crystal; system; theory; remark; segregation energy from a substitutional site in bulk Mo (negative if bound) (most stable site) [eV]
Y solute atom at the Σ9 (114) symmetric tilt grain boundary about the [11̄0] axis in body-centred cubic Mo; area per solute atom of 0.84 nm²; RPBE; the same calculation in r2SCAN missed its lab check; -2.46